crystal; system; theory; remark; result
free pair of neutral sulfur and rhenium atoms; lowest electronic state found, interaction energy divided by the bare nuclear Coulomb repulsion; scalar-relativistic r²SCAN; "not checked against measurements; lacks spin-orbit coupling, which matters here"; "screening function at an interatomic distance of 1.6 Å 0.000261; screening function at an interatomic distance of 1.8 Å -0.000243; screening function at an interatomic distance of 2 Å -0.000492"
single gas-phase pair of neutral Rb atoms; lowest electronic state found, interaction energy divided by the bare nuclear Coulomb repulsion; scalar-relativistic r²SCAN; not checked against measurements; "screening function at an interatomic distance of 2.2 Å 0.000480; screening function at an interatomic distance of 2.4 Å 0.000290; screening function at an interatomic distance of 2.6 Å 0.000178; screening function at an interatomic distance of 2.8 Å 0.000108; screening function at an interatomic distance of 3 Å 5.97e-05; screening function at an interatomic distance of 3.25 Å 1.62e-05"
an isolated pair of neutral As and Sb atoms; lowest electronic state found, the interaction energy over the bare nuclei's repulsion; scalar-relativistic r²SCAN; not checked against measurements; "screening function at an interatomic distance of 0.3 Å 0.125; screening function at an interatomic distance of 0.35 Å 0.0984; screening function at an interatomic distance of 0.4 Å 0.0795; screening function at an interatomic distance of 0.45 Å 0.0630; screening function at an interatomic distance of 0.5 Å 0.0503; screening function at an interatomic distance of 0.6 Å 0.0339"
an isolated pair of neutral He and Te atoms; lowest electronic state found, the interaction energy over the bare nuclei's repulsion; scalar-relativistic r²SCAN; not checked against measurements; "screening function at an interatomic distance of 2.4 Å 0.000556; screening function at an interatomic distance of 2.6 Å 0.000321; screening function at an interatomic distance of 2.8 Å 0.000183; screening function at an interatomic distance of 3 Å 0.000102"
free pair of neutral boron and krypton atoms; lowest electronic state found, interaction energy divided by the bare nuclear Coulomb repulsion; scalar-relativistic r²SCAN; not checked against measurements; "screening function at an interatomic distance of 0.9 Å 0.0238; screening function at an interatomic distance of 1 Å 0.0172; screening function at an interatomic distance of 1.1 Å 0.0123; screening function at an interatomic distance of 1.2 Å 0.00878; screening function at an interatomic distance of 1.3 Å 0.00627; screening function at an interatomic distance of 1.4 Å 0.00452"
free pair of neutral molybdenum and tellurium atoms; lowest electronic state found, interaction energy divided by the bare nuclear Coulomb repulsion; scalar-relativistic r²SCAN; not checked against measurements; "screening function at an interatomic distance of 0.35 Å 0.0945; screening function at an interatomic distance of 0.4 Å 0.0742; screening function at an interatomic distance of 0.45 Å 0.0600; screening function at an interatomic distance of 0.5 Å 0.0496; screening function at an interatomic distance of 0.6 Å 0.0342; screening function at an interatomic distance of 0.7 Å 0.0231"
free pair of neutral mercury and bismuth atoms; lowest electronic state found, interaction energy divided by the bare nuclear Coulomb repulsion; scalar-relativistic r²SCAN; not checked against measurements; "screening function at an interatomic distance of 1 Å 0.00449; screening function at an interatomic distance of 1.1 Å 0.00318"
single gas-phase pair of neutral He atoms; lowest electronic state found, interaction energy divided by the bare nuclear Coulomb repulsion; scalar-relativistic r²SCAN; this method missed its lab check on noble gases' repulsion below 80 eV; "screening function at an interatomic distance of 0.25 Å 0.383; screening function at an interatomic distance of 0.3 Å 0.340; screening function at an interatomic distance of 0.35 Å 0.309; screening function at an interatomic distance of 0.4 Å 0.282; screening function at an interatomic distance of 0.45 Å 0.257; screening function at an interatomic distance of 0.5 Å 0.235"